{"formula": "Te2O2I7Br", "sg": "P1", "xc": "DD-r²SCANH", "theoretical electronic band gap [eV]": 2.34}